HgTiV₂W₄ in No. 129; DFT (r2SCAN); volume: 15.8 Å³ per atom
Ti7N8 in P-43m; DFT (r2SCAN); volume: 10.0 Å³ per atom
BaP₂Th in No. 166; hybrid DFT (HSE06); volume: 29.7 Å³ per atom
Be₂LaPt₃ in No. 191; DFT (r2SCAN); volume: 15.6 Å³ per atom
NASICON-type Hf₂Na₄O₁₂Si₃; DFT (r2SCAN); volume: 12.7 Å³ per atom
FeMgPd₂ in No. 139; DFT (r2SCAN); volume: 14.7 Å³ per atom
HgZn15Ga2Al2S16Cl12 in P-4; r²SCAN+rVV10; volume: 21.8 Å³ per atom
O₉Ta₃Y in No. 11; r²SCANh; volume: 12.3 Å³ per atom
InAsSe3 in R3m; r²SCAN+rVV10; volume: 24.2 Å³ per atom
Ba₂₃BeO₃₀Sr₆ in No. 1; PBE0; volume: 20.1 Å³ per atom
Zn3HfZr5N9 in Cm; DFT (r2SCAN); volume: 12.2 Å³ per atom
Al₄FeW in No. 123; DFT (r2SCAN); volume: 14.0 Å³ per atom
As₂CsLa₄Te₃ in No. 166; DFT (r2SCAN); volume: 35.6 Å³ per atom
AgLa₈Mg₃Si₈ in No. 83; DFT (r2SCAN); volume: 25.4 Å³ per atom
MgPdTe in No. 216; r²SCAN+rVV10; volume: 21.2 Å³ per atom
LiNiSm₄ in No. 216; DFT (r2SCAN); volume: 27.2 Å³ per atom
Pd₃S in No. 63; r²SCAN-L; volume: 16.2 Å³ per atom
LiLuF4 in I41/a; DFT (r2SCAN); volume: 11.4 Å³ per atom
Cu₃Se₂TaTe₂ in No. 35; HSEsol; volume: 24.2 Å³ per atom
AlBHfO₅ in No. 15; DFT (r2SCAN); volume: 8.9 Å³ per atom
Y4Ga2O9 in P21/c; DFT (r2SCAN); volume: 14.0 Å³ per atom
AgBe₅Cu₉Si₅Te₂₀ in No. 82; r²SCAN+rVV10; volume: 25.0 Å³ per atom
NaNb8In in P4/nmm; r²SCAN+rVV10; volume: 19.6 Å³ per atom
In₄O₃Sc₆Sr₂Y₂ in No. 139; DFT (r2SCAN); volume: 21.8 Å³ per atom